- K2NaLiZn2S4 (C222): DFT (LDA) formation energy -1.12 eV/atom
- Ag2MgSiTe4 (I-42m): DFT (r2SCAN) mean electron effective mass 0.15 m_e
- Ta2MoWN4 (tantalum molybdenum tungsten nitride) (Amm2): rMS-RPBEl density of states within about 0.4 eV of the Fermi level 0.392 states/eV per atom, energy of mixing from Mo3WN4 and Ta3WN4 in the P-6m2 structure -1.345 meV/atom
- alpha-BiO5PbV, P = 10 GPa: DFT-PBEsol volume 13.2 Å³/atom
- CaPbTe2 (calcium lead telluride) (P4/mmm): PET-MAD-S 1.6 (machine-learned potential) shear modulus (Hill average) 23.09 GPa, Young's modulus (Hill average) 58.21 GPa, elastic constant C11 72.06 GPa, elastic constant C12 40.29 GPa, elastic constant C13 11.15 GPa, elastic constant C33 95.79 GPa
- BaCa3O4 (barium calcium oxide) (Cmmm), at the lattice parameters of BaSr3O4: rev-vdW-DF2 calculated smallest direct gap 2.985 eV
- HfPtRuSb2Ti (Cc), +2.4% uniaxial strain parallel to [010]: DFT-PBEsol volume 20.0 Å³/atom
- Hf-Cr-Mn compound Hf2Cr3Mn (R-3m), +2.4% uniaxial strain parallel to [11-20]: DFT (r2SCAN) lattice constant a 4.961 Å, lattice constant c 12.07 Å, density 10.83 g/cm³, mean distance to the nearest neighbour 2.607 Å, shortest distance from Mn to its first shell of neighbours 2.469 Å, longest distance from Mn to its first shell of neighbours 2.480 Å
- Pd-Au-Sn compound PdAu4Sn (C2/m), (010)-plane biaxial strain: +1.5%: BEEF-vdW calculated band gap 0.00 eV
- BeZn2CdSe4 (beryllium zinc cadmium selenide) (P-42m): DFT (LDA) hole mass (harmonic mean over directions) 0.244 m_e
- L12 Ni3Pt, +1.5% equibiaxial strain in (001), other strain components zero: PBEsol+DMFT largest lasting moment of a d shell in the paramagnet 0.365 μB, largest instantaneous moment of a d shell 1.061 μB, mass enhancement of the quasiparticles 2.118
- ZnSnP2 (P-4m2), at 8 GPa: GW (G0W0 from HSE06) calculated band gap 1.68 eV; vs experimental value: ZnSnP2 (chalcopyrite, I-42d) at ambient pressure: band gap = 1.45 eV
- F2HK3 (P-3m1): PET-MAD-S 1.6 (machine-learned potential) shear modulus (Hill average) 17.71 GPa, Young's modulus (Hill average) 43.14 GPa, elastic constant C11 48.63 GPa, elastic constant C12 12.29 GPa, elastic constant C13 15.99 GPa, elastic constant C33 43.38 GPa
- Sc-Au compound ScAu5 (P4/mmm), at the lattice parameters of YAu5: DFT-PBEsol resistivity from phonons at 300 K (in the basal plane) 15.91 μΩ cm, resistivity from phonons at 300 K (along c) 23.30 μΩ cm, electron-phonon coupling constant λ 0.442, electrons' mean free path at 300 K 8.213 nm
- Mg-Ti-Pt compound MgTi2Pt2 (Immm): AM05 density of states within about 0.2 eV of the Fermi level 0.923 states/eV per atom, spin polarisation near the Fermi level 37.84 %, largest spin moment on one atom 0.278 μB
- BrCl2K (R-3m), at the lattice parameters of RbBrCl2: vdW-DF-cx (remark: without LO-TO splitting) highest zone-center phonon frequency 259 cm-1
- Zr-Ni-Ag compound ZrNi4Ag (F-43m), +2.4% equibiaxial strain in (001), other strain components zero: DFT (r2SCAN) phonon-limited resistivity at 300 K 14.2 μΩ cm
- La2SSe3Tl2 (P3m1): PET-OMAD-S (machine-learned potential) elastic constant C44 18.92 GPa, Poisson's ratio (Hill average) 0.395, longitudinal speed of sound in a polycrystal 2.741 km/s, transverse speed of sound in a polycrystal 1.144 km/s, elastic Debye temperature 124.0 K
- Ca2VO4 (calcium vanadium oxide) (Fd-3m): DFT (r2SCAN) formation energy -2.92 eV/atom
- BeCd3S2Te2 (Fmm2): DFT-PBEsol bulk modulus 54 GPa
- BCGa2Ti6 (C2/m): DFT (LDA) (remark: doubtful: it includes the strain energy of another functional's geometry) formation energy -0.58 eV/atom
- Y-Ni-In compound YNi2In (R-3m): PBEsol+DMFT calculated band gap 0.00 eV
- Zr-Cd-Zn compound Zr2CdZn6 (P6/mmm): AM05 density of states within about 0.2 eV of the Fermi level 0.504 states/eV per atom
- Al4P3ScSe3 (Pmm2): MACE-MPA-0 (machine-learned potential) volume 24.1 Å³/atom
- MgCoO2 (magnesium cobalt oxide) (P4/mmm): DFT (LDA) (remark: not the ground state; doubtful) formation energy -1.98 eV/atom
- Cr-Ni compound CrNi2 (Immm), at the lattice parameters of MoNi2: DFT (LDA) density of states within about 0.2 eV of the Fermi level 1.100 states/eV per atom, mean Fermi velocity 2.457 10⁵ m/s
- As2B3Sb (Imm2): DFT-PBEsol volume 14.9 Å³/atom
- As2AuGe (C2/m), (010)-plane biaxial strain: +0.75%: DFT-PBEsol lattice constant a 11.29 Å, lattice constant b 3.663 Å, lattice constant c 4.030 Å, density 8.851 g/cm³, mean distance to the nearest neighbour 2.558 Å, shortest distance from Ge to its first shell of neighbours 2.723 Å
- Mo-Au-Zn compound MoAu6Zn (P4/mmm): AM05 (remark: doubtful: it includes the strain energy of another functional's geometry) formation energy 0.21 eV/atom
- MgHg3ZnTe5 (magnesium mercury zinc telluride) (R3m), -2.4% uniaxial strain parallel to [11-20]: hybrid DFT (HSE06) calculated smallest direct gap 0.466 eV
- Hg3SSe2 (I-4m2), at the lattice parameters of Cd3SSe2: Stillinger-Weber (force field) lowest optical phonon at the zone centre (negative if imaginary) 54.63 cm⁻¹
- HfZr2S6 (hafnium zirconium sulfide) (C2/m): r²SCAN+D3(BJ) volume 22.6 Å³/atom